DFT results

| Formula | Symmetry | Method | Result |
|---|---|---|---|
| cubic K2TeBr6 | - | the RPA on formation and cohesion (on PBEsol's orbitals) | cohesive energy by the RPA 2.21 eV per atom; formation energy by the RPA -1.11 eV per atom |
| Sn3S13 | Cm, no. 8 | the RPA on formation and cohesion (on PBEsol's orbitals) | cohesive energy by the RPA 3.01 eV per atom |
| KSnAs | P63mc | the RPA on formation and cohesion (on PBEsol's orbitals) | cohesive energy by the RPA 2.72 eV per atom |
| MgZrIn2 | I4/mmm, no. 139 | the RPA on formation and cohesion (on PBEsol's orbitals) | cohesive energy by the RPA 3.27 eV per atom |